Calculated properties

When an O atom (bonded to 3 In and 1 Ga; to 2 In and 1 Ga without the defect; 3.25 Å from the defect) at an O vacancy holding one H (charge -1; as H on metal; the missing O was bonded to 2 In and 1 Ga; nearest metals Ga at 1.6 Å, In at 1.9 Å, In at 2.4 Å, In at 3.1 Å and Ga at 3.1 Å) in amorphous InGaO_x (In/Ga = 2/1) is calculated with HSE06 on r2SCAN geometries (remark: such values missed their lab check; a learned potential made the glass; metals trap two of the electrons, and in HSE06 such forms are almost never as stable as charge +1), the C_Q (e²qQ/h) of ¹⁷O is 3.09 MHz.
When an In atom (bonded to 6 O; 3.62 Å from the defect) at interstitial H (charge -1; as a hydroxyl; nearest metals Zn at 2.5 Å, Zn at 2.6 Å, Zn at 2.6 Å, Zn at 2.6 Å and In at 2.7 Å) in In-Ga-Zn oxide (amorphous, 1:1:2 metal atomic ratio) is calculated with DFT (r2SCAN) (remark: such values missed their lab check, which had only other elements; a learned potential made the glass; it may ionize in a larger cell; metals trap two of the electrons, and in HSE06 such forms are almost never as stable as charge +1; includes a lasting rearrangement of the glass), the ¹¹⁵In NMR quadrupolar coupling parameter C_Q is 127 MHz and the ηQ is 0.53.
When the reaction Al(iPr-amd)(CH3)2* → Al(CH3)2* + iPr-amd* on Al/Cu-terminated θ-CuAl2(101) (iPr-amd: N,N'-diisopropylacetamidinate) is calculated with rev-vdW-DF2 (remark: this method puts whole depositions too far uphill), the reaction energy for separately adsorbed reactants and products is -0.01 eV.
When carbon incorporated on the oxygen sublattice neighboring titanium incorporated on the hafnium sublattice in ordered Hf0.5Zr0.5O2 in #7 (polar orthorhombic phase, Hf and Zr in alternate (001) planes, charge +1, spin 1/2, on the O site with 2 Hf and 1 Zr at a mean 2.11 Å, about C1 symmetry, nucleus: Ti with 6 O at 1.96 to 2.33 Å and 1 C at 2.02 Å, part of the defect, 2.02 Å from the atom with the most spin) is calculated with hybrid DFT (HSE06) (remark: transition-metal guests' couplings missed their lab check; this charge is never the stable one; the orbital term is left out, and may be large), the A_dip(⁴⁷Ti) (A∥ = A_iso + 2A_dip) is 0.45 MHz.